DFT results

interstitial fluorine in low-density amorphous InGaZnO4 (5.24 g/cm³), mean over sites, Fermi level at the conduction band minimum, against ½F2 by r2SCAN (remark: a learned potential made the glass; not checked against measurements) -> formation energy (charge -1) -3.29 eV
COOH adsorbed on Ru(0001) already carrying 11.8 O adatoms per square nanometre, 1.02 nm² cell by r2SCAN+rVV10//rev-vdW-DF2 (remark: the same calculation in rev-vdW-DF2 missed its lab check on clean surfaces) -> formation energy (against H2O(g), CH4(g) and H2(g)) 1.84 eV, change in adsorption energy from the clean surface (positive if weaker) 0.74 eV